| Crystal | Symmetry | System | Theory | Remark | top zone-centre optical mode [cm^-1] |
|---|---|---|---|---|---|
| Ga2Al2PAs3 | Fmm2 | +0.75% biaxial strain in the (001) plane | r2SCAN+D4 | without LO-TO splitting | 418 |
| FeRh2In | P4/mmm | - | N12 | without LO-TO splitting | 209 |
| CaAuAs | No. 187 | - | DFT-HSE06 | without LO-TO splitting | 180 |
| TiAl3-type TaPd3 | - | (001) in-plane biaxial strain of +3% | DFT-HSE06 | without LO-TO splitting | 199 |
| Pb2HfSnO6 | No. 146 | - | MACE-MPA-0 (machine-learned potential) | doubtful: it relaxed to a cell whose proportions differ from the given one's by over 8%; without LO-TO splitting | 615 |
| Ti2ZnN | No. 194 | +2.4% [1-100] uniaxial strain, lateral dimensions fixed | MACE-MPA-0 (machine-learned potential) | without LO-TO splitting | 481 |
| InAl3N4 | P3m1 | at 8 GPa | DFT-r2SCAN | without LO-TO splitting | 873 |
| Ta5V | No. 65 | - | DFT-r2SCAN | without LO-TO splitting | 222 |
| TiVMo2N2 | No. 44 | - | DFT-PBEsol | without LO-TO splitting | 668 |
| TiSSe | Pmn21 | - | r2SCAN+D3(BJ) | without LO-TO splitting | 373 |
| Cu4AlGaS6 | No. 8 | (001) in-plane biaxial strain of +2.4% | DFT-PBEsol | without LO-TO splitting | 418 |
| Be4Te3Se | No. 38 | (010) in-plane biaxial strain of +3% | PET-MAD-S 1.6+D3(BJ) (machine-learned potential) | without LO-TO splitting | 503 |
| BaTe3 | No. 12 | - | PET-OMat-S (machine-learned potential) | without LO-TO splitting | 117 |
| Ba2Sr3Pd | Immm | -2.4% biaxial strain in the (001) plane | DFT-HSE06 | without LO-TO splitting | 144 |
| LiSeO3F | No. 12 | with the lattice vectors of LiSO3F | rVV10 | without LO-TO splitting | 936 |
| Cd2HgS2Te | No. 44 | - | PET-OMat-S (machine-learned potential) | without LO-TO splitting | 255 |